DFT results

Hf$_{4}$AsN$_{4}$Br$_{2}$ (space group R$\bar{3}$m, no. 166); r2SCAN+D4, with independent particles; film's extinction coefficient k at 248 nm 1.52; film's refractive index n at 248 nm 2.88
Na$_{2}$MgCd$_{3}$Al$_{2}$Te$_{8}$ (space group P$\bar{4}$, no. 81); r2SCAN with the gap of HSE06, with independent particles; film's extinction coefficient k at 248 nm 1.61; film's refractive index n at 248 nm 2.79
KBa$_{2}$PbTi$_{2}$Nb$_{2}$O$_{12}$ (space group P$\bar{4}$m2, no. 115); r2SCAN, with independent particles; film's extinction coefficient k at 248 nm 1.41; film's refractive index n at 248 nm 2.72
Ba2SrOs3Ir3B6 (space group I-4m2); r2SCAN, with independent particles; film's extinction coefficient k at 248 nm 1.63; film's refractive index n at 248 nm 2.74
Ti$_{2}$Si$_{2}$O$_{7}$ (space group C2/m, no. 12); r2SCAN+U with the gap of HSE06, with independent particles; film's extinction coefficient k at 248 nm 0.07; film's refractive index n at 248 nm 2.05
Ca$_{3}$SnTe$_{4}$ (space group Pm$\bar{3}$m, no. 221); r2SCAN+rVV10 with the gap of HSE06, with independent particles; film's extinction coefficient k at 248 nm 1.95; film's refractive index n at 248 nm 2.45
Co$_{2}$AlSi (space group Fm$\bar{3}$m, no. 225); r2SCAN, with independent particles; film's extinction coefficient k at 248 nm 1.37; film's refractive index n at 248 nm 2.86
Ba$_{2}$BiAlTe$_{2}$Se$_{3}$ (space group Pnma, no. 62); r2SCAN with the gap of HSE06, with independent particles; film's extinction coefficient k at 248 nm 1.49; film's refractive index n at 248 nm 2.75
SrPbTi$_{2}$O$_{6}$ (space group Fm$\bar{3}$m, no. 225); r2SCAN with the gap of HSE06, with independent particles; film's extinction coefficient k at 248 nm 1.04; film's refractive index n at 248 nm 3.31
Hf4Pd3Se (space group Amm2); r2SCAN, with independent particles; film's extinction coefficient k at 248 nm 2.27; film's refractive index n at 248 nm 2.23
Mg$_{2}$RuB$_{6}$ (space group Pbam, no. 55); r2SCAN, with independent particles; film's extinction coefficient k at 248 nm 2.07; film's refractive index n at 248 nm 2.16
Pd$_{2}$ZrS$_{4}$ (space group I4$_{1}$/a, no. 88); r2SCAN with the gap of HSE06, with independent particles; film's extinction coefficient k at 248 nm 2.10; film's refractive index n at 248 nm 2.90
Pd2SeS3 (space group P21); r2SCAN with the gap of HSE06, with independent particles; film's extinction coefficient k at 248 nm 1.53; film's refractive index n at 248 nm 1.90
RhVO4 (space group P43); r2SCAN with the gap of HSE06, with independent particles; film's extinction coefficient k at 248 nm 1.47; film's refractive index n at 248 nm 2.67
Hg$_{2}$ZnTe$_{3}$ (space group Cmc2$_{1}$, no. 36); r2SCAN with the gap of HSE06, with independent particles; film's extinction coefficient k at 248 nm 1.44; film's refractive index n at 248 nm 2.08
In2SeS (space group R3m); r2SCAN+rVV10 with the gap of HSE06, with independent particles; film's extinction coefficient k at 248 nm 2.09; film's refractive index n at 248 nm 2.91
Co$_{13}$Al$_{11}$ (space group P4/mmm, no. 123); r2SCAN, with independent particles; film's extinction coefficient k at 248 nm 1.70; film's refractive index n at 248 nm 2.67
BaOs2B2 (space group I4/mmm); r2SCAN, with independent particles; film's extinction coefficient k at 248 nm 1.76; film's refractive index n at 248 nm 2.49
Li$_{3}$Pb$_{2}$Lu$_{3}$Te$_{8}$ (space group R$\bar{3}$m, no. 166); r2SCAN+rVV10, with independent particles; film's extinction coefficient k at 248 nm 2.03; film's refractive index n at 248 nm 1.80
MgGa$_{2}$Te$_{4}$ (space group I$\bar{4}$, no. 82); r2SCAN+rVV10 with the gap of HSE06, with independent particles; film's extinction coefficient k at 248 nm 1.97; film's refractive index n at 248 nm 2.99
Ni$_{2}$ThSe$_{4}$ (space group I4$_{1}$/a, no. 88); r2SCAN with the gap of HSE06, with independent particles; film's extinction coefficient k at 248 nm 1.67; film's refractive index n at 248 nm 2.71
Sr8Ga2O (space group C2/m); r2SCAN+rVV10, with independent particles; film's extinction coefficient k at 248 nm 1.14; film's refractive index n at 248 nm 1.27
tetragonal PbTiO$_{3}$ (space group P4mm, no. 99); r2SCAN+U with the gap of HSE06, with independent particles; film's extinction coefficient k at 248 nm 0.88; film's refractive index n at 248 nm 3.20
Mg$_{4}$Ru$_{3}$OsB$_{16}$ (space group Pm, no. 6); r2SCAN, with independent particles; film's extinction coefficient k at 248 nm 2.16; film's refractive index n at 248 nm 2.59